Task: estimate the RPBE//r2SCAN+rVV10 result for the reaction MoCl4* → MoCl3* + Cl* (further dissociation; following MoCl5 → MoCl4* + Cl*; the grafted Mo is bonded to four Ta of the surface) on Ta(110) clean surface (cell cross-section 1.23 nm² parallel to the surface) (remark: not checked against measurements; a lower path may exist; the starting surface has a lower form).
Answer: energy barrier 0.09 eV

Task: estimate the HSE06-D3(BJ)//r2SCAN+rVV10 with a ωB97M-V cluster correction result for the reaction SiHCl3(g) → SiHCl2* + Cl* (dissociative adsorption; SiHCl2 goes to the Ge atom and Cl to the Sn atom) at neighbouring atoms of two dimers in one row (bare Ge and bare Sn) on otherwise H-passivated Ge(001)-2×1 surface (cell cross-section 2.56 nm² parallel to the surface) (remark: r2SCAN+rVV10 missed its lab check on barriers).
Answer: Ea (relative to the adsorbed state) 0.53 eV, energy of the transition state above the separated reactants -0.13 eV, Ea,rev 1.71 eV and energetic span δE, max(Ej − Ei) with state j after state i 0.53 eV

Q: What does RPBE//r2SCAN+rVV10 give for the reaction Si(SiH3)4(g) + H* → Si(SiH3)3* + SiH4(g) (exchange with a surface group; the two bonds swap partners) at a surface Si atom on hydrogen-terminated Si(001)-2×1 surface (calculated in a cell of 2.36 square nanometers) (remark: not checked against measurements)?
A: The forward barrier from the adsorbed state is 2.91 eV, the ΔETS (vs. separated reactants) is 3.36 eV, the reverse activation energy relative to the adsorbed products is 2.70 eV and the overall kinetic barrier (largest E_later − E_earlier over all pairs of states, counting desorption) is 3.36 eV.

Q: What does RPBE//r2SCAN+rVV10 give for the reaction RuO4 → RuO3* + O* (dissociative adsorption) on Rh(111) clean surface (cell cross-section 0.99 nm² parallel to the surface) (remark: r2SCAN+rVV10 missed its lab check on barriers; a barrierless path may exist; its electronic state is in doubt; r2SCAN+rVV10's magnetism here may be an artefact)?
A: The Ea (relative to the adsorbed state) is 0.74 eV, the energy of the transition state above the separated reactants is -0.90 eV and the Ea,rev is 0.89 eV.

Q: What does ωB97M-V//r2SCAN+rVV10 give for the reaction O-H* + SiH2(NHtBu)2 → O-SiH2(NHtBu)* + tBuNH2 (first ligand exchange) on OH-covered a-SiO2 with 4.1 OH nm⁻² (cell cross-section 1.45 nm² parallel to the surface) (remark: r2SCAN+rVV10 missed its lab check on barriers; one patch of a glass that a learned potential made)?
A: The kinetic barrier, largest minimum-to-TS energy rise is 0.44 eV and the backward barrier, largest climb from a minimum to a saddle is 0.68 eV.

Q: What does rev-vdW-DF2//r2SCAN+rVV10 give for the reaction NH2N(CH3)2(g) → NH2* + N(CH3)2* (dissociative adsorption; NH2 goes to the N rest atom and N(CH3)2 to the Ga adatom) at an adatom and the nearest rest atom (bare Ga and bare N) on clean GaN(000-1) with a 2×2 Ga-adatom reconstruction (cell cross-section 1.05 nm² parallel to the surface) (remark: r2SCAN+rVV10 missed its lab check on barriers)?
A: The Ea (relative to the adsorbed state) is 1.35 eV, the energy of the transition state above the separated reactants is -0.45 eV and the Ea,rev is 1.90 eV.

Task: estimate the r2SCAN+rVV10 result for the reaction O-H* + InMe3 → O-InMe2* + CH4 (first ligand exchange) on hydroxylated hexagonal-phase La2O3 (0001) (OH coverage = 10.0 nm⁻²) (cell cross-section 1.20 nm² parallel to the surface) (remark: this method missed its lab check on barriers).
Answer: Ea (relative to the adsorbed state) 0.71 eV and energy of the transition state above the separated reactants -0.89 eV

Q: What does r2SCAN+rVV10 give for the reaction O-Al(OiPr)2* + H2O → O-Al(OH)(OiPr)* + iPrOH (co-reactant's ligand exchange; following O-H* + Al(OiPr)3 → O-Al(OiPr)2* + iPrOH; the grafted Al is bonded to one O and two OH of the surface) on α-Al2O3(0001), hydroxylated, 15.3 bridging OH groups/nm² (cell cross-section 1.37 nm² parallel to the surface) (remark: this method missed its lab check on barriers)?
A: The Ea (relative to the adsorbed state) is 0.38 eV, the energy of the transition state above the separated reactants is -0.37 eV, the reverse activation energy from the adsorbed products is 0.05 eV and the overall kinetic barrier for reaction and desorption (largest cumulative climb between any state and a later one) is 0.87 eV.

Task: estimate the HSE06-D3(BJ)//r2SCAN+rVV10 result for the reaction O-H* + SiCl4 → O-SiCl3* + HCl (first ligand exchange) on hydroxylated w-ZnO(0001) with 5.6 bridging OH nm⁻² (calculated in a cell of 1.08 square nanometers) (remark: r2SCAN+rVV10 missed its lab check on barriers; the polar slab has an unscreened field; the products lie above the transition state; the saddle covers only part of the step).
Answer: forward barrier from the adsorbed state 0.50 eV and ΔETS (vs. separated reactants) -1.52 eV

Q: What does HSE06-D3(BJ)//r2SCAN+rVV10 give for the reaction Ge2H6(g) → GeH3* + GeH3* (dissociative adsorption; GeH3 goes to the Ge atom and GeH3 to the Ga atom) at the two atoms of one dimer (bare Ge and bare Ga) on otherwise H-passivated Ge(001)-2×1 surface (cell cross-section 2.56 nm² parallel to the surface) (remark: r2SCAN+rVV10 missed its lab check on barriers)?
A: The Ea (relative to the adsorbed state) is 0.83 eV, the energy of the transition state above the separated reactants is 0.08 eV and the energetic span δE, max(Ej − Ei) with state j after state i is 0.83 eV.

Q: What does ωB97M-V//r2SCAN+rVV10 give for the reaction Te (adatom) + P (top layer) → Te (top layer) + P (adatom) (an adatom's exchange into the top layer) on bare GaP(110) surface (cell cross-section 1.25 nm² parallel to the surface) (remark: not checked against measurements)?
A: The energy barrier is 1.20 eV and the Ea,rev is 0.51 eV.

Task: estimate the RPBE//r2SCAN+rVV10 result for the reaction NH2* + H2O2 → OOH* + NH3 (surface group's replacement) on β-Si3N4(0001) surface with 6.0 NH2/nm² and 6.0 NH/nm² (calculated in a cell of 1.50 square nanometers) (remark: not checked against measurements; a higher saddle may lie on the way; the saddle covers only part of the step).
Answer: forward barrier from the adsorbed state 1.75 eV, ΔETS (vs. separated reactants) 1.52 eV and reverse activation energy relative to the adsorbed products 1.89 eV

Task: estimate the RPBE//r2SCAN+rVV10 result for the reaction PH2C(CH3)3(g) → PHC(CH3)3* + H* (dissociative adsorption) at neighbouring atoms of two dimers in one row (bare Ge and bare Ge) on unpassivated, adsorbate-free Ge(001) surface, 2×1 (cell cross-section 2.56 nm² parallel to the surface) (remark: r2SCAN+rVV10 missed its lab check on barriers).
Answer: Ea (relative to the adsorbed state) 0.87 eV, energy of the transition state above the separated reactants 0.48 eV and Ea,rev 0.69 eV

Q: What does r2SCAN+rVV10 give for the etch step SF4(g) → F (on 1 Mg) + SF3 (on 2 Mg and 1 O), with the surface's Mg-O parted (SF4 breaking its S-F bond) on clean MgO(100) (computational cell spanning 1.41 nm² in the surface plane) (remark: not checked against measurements; a barrierless path may exist; the path starts from an adduct; the saddle covers only a later part of the step)?
A: The forward barrier from the adsorbed state is 0.60 eV and the ΔETS vs. isolated reactants is -0.88 eV.

Task: estimate the r2SCAN+rVV10 result for the reaction O-H* + ZnEt2 → O-ZnEt* + C2H6 (first ligand exchange) on TiN(111) terminated by a full O layer occupying the next N lattice sites, with one O in three bearing H (cell cross-section 0.93 nm² parallel to the surface) (remark: this method missed its lab check on barriers).
Answer: Ea (relative to the adsorbed state) 0.13 eV, energy of the transition state above the separated reactants -0.66 eV, reverse activation energy from the adsorbed products 1.50 eV and overall kinetic barrier for reaction and desorption (largest cumulative climb between any state and a later one) 0.33 eV

Q: What does r2SCAN+rVV10 give for the reaction In-O + H2S → In-SH + H-O of one molecule with one In-O bond in amorphous InGaZnO4 (at one 2.12 Å bond picked as typical, with the attacked In bonded to 5 O, and the leaving O to 4 In at angles of 90°, 99° and 117° to the bond) (remark: barely checked against measurements; a learned potential made the glass; other bonds change too; probably about 0.2 eV too low, to judge by coupled cluster on molecules; the search is unsure in glasses with a metal; includes the molecule's move from another atom, where it may react more easily; the attacked bond doesn't fully break)?
A: The Ea (from the molecule's lowest state next to the bond) is 0.55 eV.